First-principles data

Q: What does r2SCAN+rVV10//rev-vdW-DF2 give for H2* on Mo(321) at an acac precoverage of 2.4 nm⁻² (1.67 nm² cell, acac: acetylacetonate) (remark: the same calculation in rev-vdW-DF2 missed its lab check on clean surfaces; it may split as it lands)?
A: The adsorption energy (negative if bound) is -0.47 eV.

Q: What does rev-vdW-DF2 give for CH3CHCH2 adsorbed on Si-terminated PtSi(011) (axes b < a < c) precovered with 15.8 Si per nm² (1.58 nm² cell) (remark: this method missed its lab check on clean surfaces; the surface itself rearranges; the search may have missed a lower arrangement of the layer)?
A: The adsorption energy (negative if bound) is -1.81 eV and the change in adsorption energy from the clean surface (positive if weaker) is -0.09 eV.